Compound, Space group, Case, Method, Remark, Result
Sc5FeZn4, "P4/mmm, no. 123", -, r2SCAN meta-GGA, -, bulk modulus 89 GPa
BaI4, P-1, "(010) surface, 15.7 Å film", DFT-LDA, -, ionization energy 6.0 eV
Mg4Ag3Sn, "R-3m, no. 166", -, MACE-MPA-0 (machine-learned potential), without LO-TO splitting, highest zone-center phonon 209 cm⁻¹
Co2Pd9Au, P4/mmm, "Ni substituting for Co, 1 in 8", MS0, doubtful: it includes the strain energy of another functional's geometry, substitution energy -5.2 eV